Computed values

r2SCAN+D4 run on WTe₂O₇ (Pmn2₁, No. 31) finished: lowest Γ-point optical vibrational wavenumber = 41 cm-1, wavenumber of the highest vibrational mode at the Brillouin zone center with TO–LO splitting = 946 cm-1, out-of-plane static dielectric constant = 15.21
r2SCAN+U run on CrHfSbO6 (P21/c) finished: bulk elastic modulus = 197 GPa
r2SCAN+U run on cobalt tantalate (P4₂/mnm, No. 136) finished: bulk elastic modulus = 207 GPa
DFT-r2SCAN run on MgCN2 (R-3m) (remark: without LO-TO splitting) finished: maximum zone-center phonon frequency (no LO-TO splitting) = 2140 cm-1
r2SCAN+rVV10 run on SnC₂H₆F₂ (P2₁/c, No. 14) finished: mean atomic volume = 10.3 Å^3/atom
DFT-r2SCAN run on FeNi₂Zn (P4/mmm, No. 123) finished: calculated band-gap energy = 0.00 eV
r2SCAN+rVV10 run on InAsS (Pnma, No. 62) finished: mean atomic volume = 24.7 Å^3/atom
the Boltzmann equation for a metal (on r2SCAN's electron-phonon coupling, with PBEsol's spin-orbit correction) run on RbY₄BiTe₄ (R3m, No. 160), spin-orbit: if heavy finished: intrinsic (phonon-limited) resistivity ρ_e-ph at T = 300 K (r²SCAN plus SOC correction, if any) = 67.42 uOhm cm, ρ_el-ph (T = 300 K, lowest-resistivity direction) = 45.26 uOhm cm, electrical resistivity anisotropy ratio (max/min) = 70.41, electron mean free path λ at 300 K (r2SCAN, with any SOC correction) = 4.8 nm, Drude relaxation time at 300 K (r2SCAN, with any spin-orbit correction) = 8.5 fs, r2SCAN resistivity of a square wire of width 8 nm at 300 K, including any spin-orbit correction = 61.2 uOhm cm